{"compound": "F4 N1 O3 Rb1 Te1", "space_group": "P-1", "method": "r2SCAN", "mean Bader basin volume (Rb) [Å³]": 26.5, "mean Bader basin volume (N) [Å³]": 5.6, "mean Bader basin volume (Te) [Å³]": 15.5, "mean Bader basin volume (O) [Å³]": 15.9, "mean Bader basin volume (F) [Å³]": 16.1}